First-principles data

| Compound | Symmetry | System | Method | Remark | Result |
|---|---|---|---|---|---|
| OsBiCaO6 | No. 163 | - | DFT (r2SCAN) | - | electric field gradient (EFG) V_zz at osmium nuclei 14.1 ×10²¹ V/m²; asymmetry parameter of the electric field gradient at Os 0.00; absolute value of the nuclear quadrupole coupling constant of osmium 294 MHz; frequency of the uppermost Os NQR line 147 MHz |
| EuPb3Cl8 | No. 166 | - | r2SCAN+U | - | Curie point 0.64 K; mean-field ordering temperature 1.3 K; asymptotic Curie temperature 1.3 K; spin-wave bandwidth 0.13 meV |
| NiVP2O8 | No. 11 | - | r2SCAN+U | - | vibrational entropy at 50 K 6 J/(mol K) |
| WPtSrO6 | No. 149 | - | DFT (r2SCAN) | - | per-axis rms displacement of Sr atoms from equilibrium at 0 K 0.042 Å; per-axis rms displacement of Pt atoms from equilibrium at 0 K 0.028 Å; per-axis rms displacement of W atoms from equilibrium at 0 K 0.029 Å; per-axis rms displacement of O atoms from equilibrium at 0 K 0.056 Å |
| ULi2Br6 | No. 163 | - | r2SCAN+rVV10 | - | modulus of the U atomic spin moment with SO coupling 1.84 Bohr magnetons; total spin magnetic moment with spin-orbit coupling 1.90 μB per formula unit |
| MnAu2F8 | P-1 | - | r2SCAN+U+rVV10 | - | electric field gradient (EFG) V_zz at manganese nuclei 1.21 ×10²¹ V/m²; asymmetry parameter of the electric field gradient at Mn 0.33; absolute value of the nuclear quadrupole coupling constant of manganese 9.65 MHz; electric field gradient (EFG) V_zz at gold nuclei -21.9 ×10²¹ V/m²; asymmetry parameter of the electric field gradient at Au 0.57 |
| NH4BAsO4F | Cc | - | r2SCAN+rVV10 | - | u_rms(B) along a at 298 K 0.086 Å; √⟨u_b²⟩ of B at 298 K 0.082 Å; root mean square atomic displacement (B, ∥ c, 298 K) 0.101 Å; u_rms(As) along a at 298 K 0.077 Å; √⟨u_b²⟩ of As at 298 K 0.074 Å; root mean square atomic displacement (As, ∥ c, 298 K) 0.094 Å |
| Cu3KTe2 | No. 12 | point defect Zn_Cu, site 4i at 0.09 0 0.41 | hybrid DFT (HSE06) | - | (0/+) defect level above the top of the valence band 0.76 eV; (0/+) defect level below the bottom of the conduction band 0.59 eV; (-/0) defect level above the top of the valence band 0.97 eV; (-/0) defect level below the bottom of the conduction band 0.39 eV |
| Y3GeC | Cmcm | - | DFT (r2SCAN) | - | electron count per formula unit in the interstitial region 0.10 |
| SnNb2O6 | C2/c | O vacancy, site 8f at 0.07 0.08 0.59 | r2SCAN with HSE06 band edges | further charges may be stable | (0/2+) defect level below the bottom of the conduction band 0.66 eV |
| B2 HoRh (100) contact to orthorhombic Bi2SiO5 (100) | - | - | r2SCAN+rVV10 with HSE06 band edges | this method failed a lab check: a barrier's change between two metals on one substrate; 4f levels left out | E_c − E_F at the interface 1.23 eV |
| VLi2F4 | No. 74 | - | r2SCAN + SOC | - | MAE per unit volume 0.0077 MJ/m³; anisotropy energy E_ani 0.0036 meV per magnetic atom |
| NaSn2(PO4)3 | R-3c | Sb on Sn's site, in the growth that favours it most | r2SCAN with HSE06 band edges | - | E_f(q = 0, E_F = E_VBM) 1.05 eV |
| BaRuV2O8 | C2/m | - | DFT (r2SCAN) | - | magnetisation μ_0M 0.13 T |
| amorphous arsenic-tellurium-selenium (13 at.% As, 66 at.% Te and 21 at.% Se) | - | - | r2SCAN with HSE06's shift | - | calculated Tauc gap energy E_T 0.897 eV; refractive index at a wavelength of 1550 nm 3.832 |
| Pa2CrCaO8 | No. 65 | - | DFT (r2SCAN) | - | Bader volume averaged over Ca sites 11.9 Å³; Bader volume averaged over Cr sites 7.2 Å³; Bader volume averaged over Pa sites 16.0 Å³; Bader volume averaged over O sites 14.1 Å³ |
| IrRu2HfB | No. 123 | - | DFT (r2SCAN) | - | electric field gradient (EFG) V_zz at hafnium nuclei 0.55 ×10²¹ V/m²; absolute value of the nuclear quadrupole coupling constant of hafnium 45.0 MHz; frequency of the uppermost Hf NQR line 9.64 MHz; electric field gradient (EFG) V_zz at ruthenium nuclei 4.72 ×10²¹ V/m² |
| Zn4AuPd | No. 12 | - | DFT (r2SCAN) | - | absolute value of the nuclear quadrupole coupling constant of gold 57.9 MHz; frequency of the uppermost Au NQR line 32.2 MHz |
| scheelite LuNbO4 | I41/a | Nb on Lu's site | r2SCAN with HSE06 band edges | further charges may be stable | (0/+) defect level below the bottom of the conduction band 1.16 eV |
| AuCuBa2 | No. 26 | 197Au Mössbauer spectroscopy | DFT (r2SCAN) | - | ΔE_Q(Au) 2.20 mm/s; electric field gradient (EFG) V_zz at gold nuclei 19.2 ×10²¹ V/m²; asymmetry parameter of the electric field gradient at Au 0.72 |
| AuLa4NaO8 | No. 65 | 197Au Mössbauer spectroscopy | DFT (r2SCAN) | - | ΔE_Q(Au) 2.96 mm/s; electric field gradient (EFG) V_zz at gold nuclei 27.9 ×10²¹ V/m²; asymmetry parameter of the electric field gradient at Au 0.01 |
| Bi2IrHf4 | No. 140 | - | DFT (r2SCAN) | - | absolute value of the nuclear quadrupole coupling constant of iridium 30.4 MHz; frequency of the uppermost Ir NQR line 15.2 MHz; asymmetry parameter of the electric field gradient at Bi 0.21 |
| TiGeO4 | No. 14 | point defect Cl_O, site 4e at 0.35 0.7 0.66, in the growth that favours it most | r2SCAN with HSE06 band edges | further charges may be stable | defect formation energy at mid-gap 1.46 eV |
| KBe2(BO3)F2 (potassium fluoroboratoberyllate) | No. 167 | at 300 K | DFT (r2SCAN) | - | median phonon MFP for thermal transport 4.8 nm |
| AlRhCoY2 | No. 44 | - | DFT (r2SCAN) | The state that began with all its spins parallel has lost its moments, and lies 25 meV per spin above this order in r2SCAN, which is far less than parallel spins do in the model. So its spins don't follow the model, and none of these values can be relied on | mean spins by Hirshfeld partitioning (Co) 0.95 μB |
| SrSnP | P4/nmm | - | r2SCAN + SOC | The undoped crystal's own electrons and holes change the coefficient by 10 μV/K or more up to 10²¹ per cm³ at 300 K, up to 10²¹ at 600 K and up to 10²¹ at 900 K, and the second set's often at heavier doping and lower temperature too. Those values, of which some even have their sign reversed, hang on the overlap, and on giving electrons and holes the same relaxation time. r2SCAN can close a real gap. HSE06 gives these bands no gap | intrinsic S_aa(600 K) -7 μV K⁻¹ |
| InNi2Ba2 | No. 12 | - | r2SCAN+rVV10 | - | net magnetization 0.0 μ_B/atom |
| AgZnAlF6 | P-31c | Si on Al's site, in the growth that favours it most | r2SCAN with HSE06 band edges | - | defect formation energy at mid-gap 1.39 eV |
| IrRh | No. 166 | - | DFT (r2SCAN) | - | electric field gradient (EFG) V_zz at rhodium nuclei -0.10 ×10²¹ V/m²; electric field gradient (EFG) V_zz at iridium nuclei 3.22 ×10²¹ V/m²; asymmetry parameter of the electric field gradient at Ir 0.00; absolute value of the nuclear quadrupole coupling constant of iridium 63.4 MHz; frequency of the uppermost Ir NQR line 31.7 MHz |
| CrAg2O2 | No. 164 | - | DFT (r2SCAN) | - | asymptotic Curie temperature 105 K |
| Ga4AuSr2Ge3 | No. 115 | - | DFT (r2SCAN) | - | absolute value of the nuclear quadrupole coupling constant of gold 203 MHz; frequency of the uppermost Au NQR line 102 MHz |
| Fe2Y2B2CN | No. 99 | - | r2SCAN + SOC | - | m_orb(Fe) for M ∥ c 0.042 Bohr magnetons; local orbital moment on Fe for spin quantisation along the a axis 0.050 Bohr magnetons |